Formula	Symmetry	Functional	Mn–neighbour distance averaged over the 10 closest atoms [Å]	Cu–neighbour distance averaged over the 10 closest atoms [Å]
monoclinic CuFe₂Ge₆Mn₃	C2/m	r²SCAN	2.521	2.539